First-principles data

- cubic IrAl (Pm3̄m), vacancy-assisted Co migration, occupying the Al lattice site, associated with a missing Al atom: RPBE on r2SCAN geometries (remark: not checked against measurements) E_b(solute–vacancy), with E_b > 0 for attraction -0.17 eV
- hexagonal Ti₃SiC₂ (P6₃/mmc), vacancy-assisted Be migration, occupying the Si lattice site, associated with a missing Si atom: PBEsol on r2SCAN geometries (remark: not checked against measurements) E_b(solute–vacancy), with E_b > 0 for attraction 0.00 eV
- trigonal Ta₂N (P3̄1m), vacancy-assisted La migration, occupying the Ta lattice site, associated with a missing Ta atom: optB86b-vdW on r2SCAN geometries (remark: not checked against measurements) E_b(solute–vacancy), with E_b > 0 for attraction 1.01 eV
- orthorhombic IrSi (Pnma), vacancy-assisted Zr migration, Ir-site species + V_Ir pair, cell setting with b < a < c: PBEsol on r2SCAN geometries (remark: not checked against measurements; may not be converged with the cell's size) E_b(solute–vacancy), with E_b > 0 for attraction 0.38 eV
- hexagonal TaB₂ (P6/mmm), vacancy-assisted Nb migration, occupying the Ta lattice site, associated with a missing Ta atom: RPBE on r2SCAN geometries (remark: not checked against measurements) E_b(solute–vacancy), with E_b > 0 for attraction -0.01 eV
- hexagonal Ti₂AlC (P6₃/mmc), vacancy-assisted Ir migration, occupying the Al lattice site, associated with a missing Al atom: RPBE on r2SCAN geometries (remark: not checked against measurements) E_b(solute–vacancy), with E_b > 0 for attraction 0.33 eV
- trigonal V₂N (P3̄1m), vacancy-assisted K migration, occupying the V lattice site, associated with a missing V atom: DFT-r2SCAN (remark: not checked against measurements) E_b(solute–vacancy), with E_b > 0 for attraction 2.88 eV
- hexagonal WC (P6̄m2), vacancy-assisted Sb migration, occupying the C lattice site, associated with a missing C atom: RPBE on r2SCAN geometries (remark: not checked against measurements) E_b(solute–vacancy), with E_b > 0 for attraction 0.25 eV
- TiSi (Pnma), Pd migration by the vacancy mechanism, on Ti's site, paired with a vacancy of Ti, axes b < c < a: RPBE on r2SCAN geometries (remark: not checked against measurements) E_b(solute–vacancy), with E_b > 0 for attraction 0.39 eV
- ZrSi2 (Cmcm), Nb migration by the vacancy mechanism, on Zr's site, paired with a vacancy of Zr, axes c < a < b: RPBE on r2SCAN geometries (remark: not checked against measurements) E_b(solute–vacancy), with E_b > 0 for attraction 0.24 eV
- hexagonal Ta₂AlC (P6₃/mmc), vacancy-assisted Ni migration, occupying the Al lattice site, associated with a missing Al atom: PBEsol on r2SCAN geometries (remark: not checked against measurements) E_b(solute–vacancy), with E_b > 0 for attraction -0.12 eV
- OsAl (Pm-3m), Sc migration by the vacancy mechanism, on Al's site, paired with a vacancy of Al: optB86b-vdW on r2SCAN geometries (remark: not checked against measurements; in the lowest pair an atom of Os has filled the Al vacancy and left its own site empty) E_b(solute–vacancy), with E_b > 0 for attraction 0.18 eV
- trigonal Ni₂Al₃ (P3̄m1), vacancy-assisted Pt migration, occupying the Al lattice site, associated with a missing Al atom: DFT-r2SCAN (remark: not checked against measurements; the host rearranges differently round the pair and the lone vacancy; in the lowest pair an atom of Ni has filled the Al vacancy and left its own site empty) E_b(solute–vacancy), with E_b > 0 for attraction 0.42 eV
- hexagonal NbB₂ (P6/mmm), vacancy-assisted Be migration, occupying the Nb lattice site, associated with a missing Nb atom: optB86b-vdW on r2SCAN geometries (remark: not checked against measurements) E_b(solute–vacancy), with E_b > 0 for attraction 0.45 eV
- cubic HfN (Fm3̄m), vacancy-assisted Bi migration, occupying the N lattice site, associated with a missing N atom: DFT-r2SCAN (remark: not checked against measurements) E_b(solute–vacancy), with E_b > 0 for attraction 0.48 eV
- tetragonal Ru₂Al₃ (I4/mmm), vacancy-assisted Ga migration, occupying the Ru lattice site, associated with a missing Ru atom: DFT-r2SCAN (remark: not checked against measurements) E_b(solute–vacancy), with E_b > 0 for attraction 0.46 eV
- tetragonal Nb₄N₃ (I4/mmm), vacancy-assisted Li migration, occupying the Nb lattice site, associated with a missing Nb atom: PBEsol on r2SCAN geometries (remark: not checked against measurements) E_b(solute–vacancy), with E_b > 0 for attraction -0.03 eV
- orthorhombic RhSi (Pnma), vacancy-assisted Ir migration, Rh-site species + V_Rh pair, cell setting with b < a < c: PBEsol on r2SCAN geometries (remark: not checked against measurements) E_b(solute–vacancy), with E_b > 0 for attraction 0.11 eV